| crystal | symmetry | case | theory | result | lab value |
|---|---|---|---|---|---|
| MgIn2Te4 | I-4 | - | a fit to the RPA's screening (on r2SCAN's bands) | inverse range of the screening 1.12 Å⁻¹ | - |
| α-NaNH2 | Fddd | - | r2SCAN | density 1.44 g/cm³; energy above competing phases -84 meV/atom; cohesive energy 3.05 eV/atom | density = 1.39 g/cm³ (orthorhombic) |
| Al₂GaSi₇Y₅ | P6̄m2, #187 | - | anisotropic Eliashberg theory in PBEsol | superconducting temperature by anisotropic Eliashberg theory 3.4 K | - |
| AsNdNi | P6₃/mmc, #194 | compare: mixture | RPBE against the same mixture | energy in RPBE above the mixture of its competing phases -8 meV per atom | - |